DFT results

BaSr₂O₃ (space group Immm, #71) was studied in r2SCAN, where its modulus of elasticity in shear equals 49 GPa and its E equals 124 GPa.

Within r2SCAN+U, MnPa₄O₁₀ (space group I4/m, #87) is found to have a modulus of elasticity in shear of 78 GPa and an E of 206 GPa.

LiSr₂Tl₃ (space group Cm, #8) was studied in r2SCAN, where its modulus of elasticity in shear equals 17 GPa and its E equals 44 GPa.

ordered TbGe₀.₂₅Si₀.₇₅ (space group Pmm2, #25) was studied in r2SCAN, where its modulus of elasticity in shear equals 67 GPa and its E equals 162 GPa.

Sr₂Pt₂Cu (space group Immm, #71) was studied in r2SCAN, where its modulus of elasticity in shear equals 33 GPa and its E equals 87 GPa.

Within r2SCAN, Mn₈H₅ (space group P4̄m2, #115) is found to have a modulus of elasticity in shear of 75 GPa and an E of 181 GPa.

Within r2SCAN+rVV10, Sc2TeSe2 (space group Fddd) is found to have a modulus of elasticity in shear of 32 GPa and an E of 79 GPa.

CeSiBO5 (space group P31) was studied in r2SCAN+rVV10, where its modulus of elasticity in shear equals 73 GPa and its E equals 190 GPa.

MgAl2S4 (space group P-3m1) was studied in r2SCAN+rVV10, where its modulus of elasticity in shear equals 25 GPa and its E equals 62 GPa.

Within r2SCAN+rVV10, BaCaBi (space group P4/nmm, #129) is found to have a modulus of elasticity in shear of 19 GPa and an E of 46 GPa.

TiSn₂ (space group Fddd, #70) was studied in r2SCAN, where its modulus of elasticity in shear equals 52 GPa and its E equals 132 GPa.

MgScTi(PO4)3 (space group R3c) was studied in r2SCAN+U, where its modulus of elasticity in shear equals 59 GPa and its E equals 152 GPa.

Within r2SCAN+rVV10, SrAlF₅ (space group P2₁/c, #14) is found to have a modulus of elasticity in shear of 37 GPa and an E of 95 GPa.

Gd6NiTe2 (space group P-62m) was studied in r2SCAN, where its modulus of elasticity in shear equals 25 GPa and its E equals 66 GPa.

Within r2SCAN+rVV10, Ti₅Se₈ (space group C2/m, #12) is found to have a modulus of elasticity in shear of 43 GPa and an E of 106 GPa.

Within r2SCAN, Li₃Ho₅S₈ (space group R3̄m, #166) is found to have a modulus of elasticity in shear of 46 GPa and an E of 113 GPa.

Sr5Ga3 (space group I4/mcm) was studied in r2SCAN, where its modulus of elasticity in shear equals 13 GPa and its E equals 33 GPa.

Within r2SCAN+rVV10, Hf₂Te₃ (space group R3̄, #148) is found to have a modulus of elasticity in shear of 40 GPa and an E of 99 GPa.

UCoSn (space group P-62m) was studied in r2SCAN, where its modulus of elasticity in shear equals 57 GPa and its E equals 146 GPa.

SrNb₇O₉ (space group P4/mmm, #123) was studied in r2SCAN, where its modulus of elasticity in shear equals 126 GPa and its E equals 316 GPa.

Within r2SCAN, ZnGa₅O₈ (space group F4̄3m, #216) is found to have a modulus of elasticity in shear of 71 GPa and an E of 189 GPa.

NiIr₂ (space group Immm, #71) was studied in r2SCAN, where its modulus of elasticity in shear equals 170 GPa and its E equals 435 GPa.

Sr4Pt (space group Cmce) was studied in r2SCAN+rVV10, where its modulus of elasticity in shear equals 10 GPa and its E equals 24 GPa.

BaY₂Si₂O₇F₂ (space group P1̄, #2) was studied in r2SCAN, where its modulus of elasticity in shear equals 54 GPa and its E equals 135 GPa.

B2 FeCo (space group Pm3̄m, #221) was studied in r2SCAN, where its modulus of elasticity in shear equals 118 GPa and its E equals 297 GPa.

SrPd₂Zn₂ (space group I4/mmm, #139) was studied in r2SCAN, where its modulus of elasticity in shear equals 30 GPa and its E equals 80 GPa.

Within r2SCAN, Sc₃PbS (space group Cmcm, #63) is found to have a modulus of elasticity in shear of 40 GPa and an E of 102 GPa.

Ag₂BeSnTe₄ (space group I4̄2m, #121) was studied in r2SCAN, where its modulus of elasticity in shear equals 17 GPa and its E equals 45 GPa.

Within r2SCAN, LiCu₂O₂ (space group Pnma, #62) is found to have a modulus of elasticity in shear of 48 GPa and an E of 124 GPa.

Ca₂Ru₃Ir₂B₄ (space group Fmmm, #69) was studied in r2SCAN, where its modulus of elasticity in shear equals 84 GPa and its E equals 217 GPa.

Within r2SCAN, Ra₄Ir₂O₉ (space group P3̄m1, #164) is found to have a modulus of elasticity in shear of 49 GPa and an E of 123 GPa.

Within r2SCAN, K2SrCdP2 (space group Pmc21) is found to have a modulus of elasticity in shear of 20 GPa and an E of 50 GPa.